{"formula": "magnesium oxide (MgO)", "case": "As on the Mg site, charge 0, 1 unpaired e⁻, defect conc. 1E20/cm³", "xc": "PBEsol (partly with r²SCAN force constants) + T-matrix and Boltzmann transport", "remark": "the same calculation in r2SCAN missed its lab check; leaves out scattering by the defect's spin or reorientation", "κ_lat(200 K) [W/(m K)]": 49.2, "κ_lat(400 K) [W/(m K)]": 28.4, "κ_lat(600 K) [W/(m K)]": 19.3}
{"formula": "amorphous In-Ga-Zn oxide (In:Ga:Zn = 3:1:1)", "case": "In atom (bonded to 5 O; 3.99 Å from the defect) at an O vacancy holding one H (charge -1; as H on metal; the missing O was bonded to 4 In; nearest metals In at 2.2 Å, In at 2.3 Å, In at 2.5 Å, In at 2.6 Å and Ga at 3.5 Å)", "xc": "r2SCAN", "remark": "not checked against measurements; a learned potential made the glass; it may ionize in a larger cell; metals trap two of the electrons, and in HSE06 such forms are almost never as stable as charge +1; without the cell's charged background, about 0.2 eV higher per unit of positive charge; with the core hole its sign may differ", "initial-state In 1s binding energy relative to the average for indium in the defect-free film [eV]": 0.08, "In 1s BE shift (initial state only, same atom, defective minus pristine) [eV]": 0.04}
{"formula": "a-In–Ga–Zn–O with cation ratio In:Ga:Zn = 1:1:4", "case": "Zn atom (bonded to 5 O; to 4 O without the defect; 3.89 Å from the defect) at interstitial H (charge -1; as a hydroxyl; nearest metals Zn at 2.5 Å, Zn at 2.5 Å, Zn at 2.5 Å, Zn at 2.8 Å and Ga at 3.2 Å)", "xc": "r2SCAN", "remark": "such values missed their lab check; a learned potential made the glass; it may ionize in a larger cell; metals trap two of the electrons, and in HSE06 such forms are almost never as stable as charge +1", "⁶⁷Zn quadrupole coupling C_Q (eQV_zz/h) [MHz]": -16.2, "quadrupolar asymmetry parameter ηQ": 0.48}
{"formula": "wurtzite ZnO(10-10) hydroxylated to 3.0 terminal and 3.0 bridging OH plus 3.0 adsorbed H2O per nm²", "case": "surface O atom (bonded to H and 3 Zn; donating an H bond to O; 1.7 Å below the adsorbate-free surface's top heavy atom) beside reacted acetic acid (split into C2H3O2 (on Zn) and H (on O)), adsorbed at a surface density of 0.75 × 10¹⁴ per cm²", "xc": "r²SCAN on r²SCAN+rVV10 geometries", "remark": "other products may be lower", "atoms-in-molecules (AIM) charge on O in the ground state [e]": -1.34, "final-state partial charge on O from Bader analysis, including the charge of the core hole [e]": -0.86}
{"formula": "single nitrogen vacancy close to the hBN/1L WSe2 heterointerface", "case": "5.1 Å into the h-BN from interface 1, at a site bonded to 3 B, Fermi level at the VBM of monolayer WSe2, against N2 molecules", "xc": "r²SCAN+rVV10", "remark": "one site in one model; includes a wider rearrangement of the stack; not checked against measurements", "E_f (q = +1) [eV]": 6.49}
{"formula": "AuAl2", "sg": "Fm-3m", "case": "free-standing 0.48 nm diameter [100] nanowire, 6 atoms per repeat, as Al4Au2, in a competing spin state with moments of up to 0.01 μB that sum to 0 μB", "xc": "r2SCAN", "remark": "not checked against measurements; very sensitive to the Fermi level; another spin state competes", "G_ball/A (300 K, transport along the wire) [×10¹⁵ S/m²]": 0.269}
{"formula": "amorphous Nb2O5", "case": "reaction Nb-O + H2S → Nb-SH + H-O of one molecule with one Nb-O bond, at one 1.83 Å bond picked for a low product, with the attacked Nb bonded to 5 O, and the leaving O to 2 Nb at an angle of 109° to the bond", "xc": "r²SCAN on r²SCAN+rVV10 geometries", "remark": "not checked against measurements; a learned potential made the glass; the search is unsure in glasses with a metal", "E(pre-reaction complex) − E(empty glass) − E(free molecule) [eV]": 0.17}
{"formula": "H2_ads → 2 H_ads on Ru(10-15) (preadsorbed acac, 2.4 nm⁻²)", "case": "1.69 nm² cell, acac: acetylacetonate", "xc": "r²SCAN+rVV10//rev-vdW-DF2", "remark": "the same calculation in rev-vdW-DF2 missed its lab check on clean surfaces' barriers", "reverse reaction barrier with respect to separately adsorbed products [eV]": 0.64, "ETS − E(gas-phase reactant) [eV]": -0.60}